Calculated properties

Formula & System & Functional & Remark & Lowest single-hop barrier (charge +1, the proton moves to another O) [eV] \\
\hline
interstitial H in amorphous In-Ga-Zn oxide (In:Ga:Zn = 2:1:3) & mean over sites & HISS & a learned potential made the glass; not checked against measurements & 0.61 \\